First-principles data

Compound; Symmetry; System; Method; Result
hafnium diselenide; #164; As_Se, 1-in-18 doping, with -0.75% equibiaxial strain parallel to (0001); PET-OMAD-S+D3(BJ) (machine-learned potential); energy of substitution 1.87 eV
Ga₄AlP₅; #160; (112̄0)-oriented surface, 7.7 Å thick film; PBEsol; "average nearest-neighbour interatomic distance 2.332 Å; z_max − z_min of the slab's atomic positions 6.247 Å; minimum nearest-neighbour distance 2.318 Å"
Ti3Co2NiSi2Ge; Pm; -; PBE; E_form -0.74 eV per atom
Al₄SiO₈; #12; (001)-oriented surface, 22.3 Å thick film; rigid-ion Morse (force field); surface energy γ 2.61 J/m2